Computed values

* Ca3Mg3In2Ga in P-62m: r2SCAN+D3(BJ)-ATM volume 25.9 Å³/atom
* Ti2CuAl in P21/m, #11, (001)-oriented surface, 22.5 Å slab: PBEsol density of states within about 0.2 eV of the Fermi level 1.041 states/eV per atom
* Ag3PSe4 in Pmn21, #31, (100)-oriented surface, 15.7 Å slab: HSE12 (remark: doubtful: it includes the strain energy of another functional's geometry) surface energy 0.18 J/m2
* Sc7Rh2Se2 in Imm2, #44, (010)-oriented surface, 7.0 Å slab: PBEsol work function 3.96 eV